DFT results

Within Stillinger-Weber (force field), Se3TeZn4 (I-42m) is found to have a bulk modulus of 72 GPa.
Within SevenNet-0 (machine-learned potential), BaCaSr2Te4 (Cmmm) is found to have a bulk modulus of 28 GPa.
Within GGA-PBEsol, Al3CuP2Se2 (P-4m2) is found to have a bulk modulus of 79 GPa.
BaI6LaNa (P3) was studied in MACE-MPA-0 (machine-learned potential), where its bulk modulus equals 21 GPa.
B2C2Sr (P4/mbm) was studied in MACE-MPA-0 (machine-learned potential), where its bulk modulus equals 139 GPa.
CoCuSnTi (F-43m) was studied in vdW-DF2, where its bulk modulus equals 119 GPa.
Ca2RhSi (Amm2) was studied in GGA-PBEsol, where its bulk modulus equals 50 GPa.
Within PET-MAD-S 1.6 (machine-learned potential), AsS2Sc (P1) is found to have a bulk modulus of 31 GPa.